{"compound": "LuF3", "space_group": "P-3m1", "system": "(10-10) surface, 10.1 Å film", "method": "PET-OMAD-S (machine-learned potential)", "γ_surf [J/m2]": 0.34}
{"compound": "Ru3IrNi2Al6", "space_group": "P4mm", "system": "Cu substituting for Ni (site 2 of 2), 1 in 4", "method": "GGA-PBEsol", "substitutional energy [eV]": 0.76}
{"compound": "monoclinic ordered W0.5Mo0.5", "space_group": "C2/m", "system": "Mn_W (next to 4 Mo and 4 W), sublattice concentration 1/12", "method": "GGA-PBEsol", "DOS near E_F (about ±0.4 eV) [states/eV per atom]": 0.625, "spin polarization P close to the Fermi level [%]": 10.44, "M_tot per cell [μB]": 1.99, "largest on-site spin moment [μB]": 2.001}
{"compound": "orthorhombic ReMoTi2S8", "space_group": "Pmm2", "method": "PBE+D3(BJ)", "ΔH_f [eV atom⁻¹]": -1.04}
{"compound": "rhombohedral Sn2AuIrZr2", "space_group": "R3m", "method": "HSE", "theoretical max. energy gap near E_F [eV]": 1.567, "theoretical electronic gap between occupied and empty levels [eV]": 1.567}
{"compound": "tetragonal InY2N3", "space_group": "I4/mmm", "system": "In_i^0, 30 atoms per supercell", "method": "GGA-PBEsol", "maximum host-atom displacement [Å]": 1.160}
{"compound": "rhombohedral AgNaClBr", "space_group": "R3m", "system": "(11-20)-oriented surface, film thickness 8.1 Å", "method": "GGA-PBEsol", "ionization potential (IP) [eV]": 5.58}
{"compound": "orthorhombic ordered Hf0.25Ti0.75O2", "space_group": "Immm", "system": "vanadium-for-Ti substitution (site 1 of 2), sublattice concentration 1/9", "method": "GGA-PBEsol", "remark": "doubtful: the run may have ended in a false, metastable or unconverged electronic or spin state", "largest on-site spin moment [μB]": 0.669}
{"compound": "B20 MnSi", "space_group": "P213", "method": "DFT-LDA", "ΔH_f [eV atom⁻¹]": -0.55, "experimental value": "formation enthalpy = -14.48 kcal/mol (298 K)"}
{"compound": "monoclinic HfCdO3", "space_group": "C2/m", "system": "(001)-oriented surface, film thickness 7.1 Å", "method": "r²SCAN", "remark": "doubtful: it includes the strain energy of another functional's geometry", "γ_surf [J/m2]": 1.01}
{"compound": "trigonal WSSe", "space_group": "P-3m1", "system": "atomically thin sheet, 2-layer stack", "method": "PBE+D3(BJ)", "cleavage energy E_cl [J/m2]": 0.62}
{"compound": "Pt3Mn", "system": "film, in (111) orientation,, about 9 Å thick, with tantalum in place of the outermost manganese", "method": "GGA-PBEsol", "remark": "doubtful", "DOS near E_F (about ±0.2 eV) [states/eV per atom]": 0.819}
{"compound": "InGaN2", "space_group": "Cm", "system": "(010) surface, 8.4 Å film", "method": "PET-MAD-S 1.6 (machine-learned potential)", "γ_surf [J/m2]": 1.55}
{"compound": "tetragonal LaSi2NbO8", "space_group": "I-4m2", "system": "In_Si (site 2 of 2), sublattice concentration 1/8", "method": "r²SCAN", "remark": "doubtful: two programs disagree under PBEsol", "M_tot per cell [μB]": 1}
{"compound": "hexagonal AlZr6SiC4", "space_group": "P-6m2", "system": "V_Zr^0 (site 1 of 3), 36 atoms per supercell", "method": "GGA-PBEsol", "DOS near E_F (about ±0.4 eV) [states/eV per atom]": 0.329}
{"compound": "monoclinic PbGeAs2", "space_group": "Cm", "method": "MACE-MPA-0+D3(BJ) (machine-learned potential)", "remark": "without LO-TO splitting", "highest-frequency Γ mode without LO–TO splitting [cm-1]": 244}
{"compound": "ZnNi2O4", "space_group": "Fd-3m", "method": "DFT-LDA", "ΔH_f [eV atom⁻¹]": -1.30}
{"compound": "monoclinic Bi2Ba2O2Se3", "space_group": "C2/m", "system": "(010)-oriented surface, film thickness 6.2 Å", "method": "GGA-PBEsol", "mean nearest-neighbor separation [Å]": 2.440, "slab thickness between the outermost nuclei [Å]": 4.652, "closest atom–atom distance [Å]": 2.043}
{"compound": "InGa2Al2P5", "space_group": "Imm2", "system": "(100) surface, 3.9 Å film", "method": "SCAN", "remark": "doubtful: it includes the strain energy of another functional's geometry", "γ_surf [J/m2]": 0.73}
{"compound": "orthorhombic InLiSe2", "space_group": "Pna21", "system": "Li_In^0, 32-atom supercell, elemental reference states", "method": "GGA-PBEsol", "remark": "doubtful: it includes the strain energy of another functional's geometry", "formation energy E_f [eV]": 2.05}
{"compound": "rocksalt TiN", "space_group": "Fm-3m", "system": "(001)-oriented surface, film thickness 18.9 Å", "method": "GGA-PBE", "vacuum work function [eV]": 2.73, "experimental value": "TiN (Fm-3m): work function = 3.74 eV"}
{"compound": "hexagonal Zn5Cd", "space_group": "P-6m2", "system": "Al_Zn (site 3 of 3), sublattice concentration 1/20", "method": "GGA-PBE", "DOS near E_F (about ±0.4 eV) [states/eV per atom]": 0.310}
{"compound": "AlN", "space_group": "F-43m", "system": "neutral Al vacancy, 54-atom cell", "method": "GGA-PBEsol", "M_tot per cell [μB]": 3, "largest on-site spin moment [μB]": 0.434}
{"compound": "tetragonal PtIr", "space_group": "P4/mmm", "method": "GGA-PBEsol", "density [g/cm³]": 22.17, "mean nearest-neighbor separation [Å]": 2.734, "average distance from Pt to its 12 nearest neighbors [Å]": 2.738, "average distance from Ir to its 12 nearest neighbors [Å]": 2.738}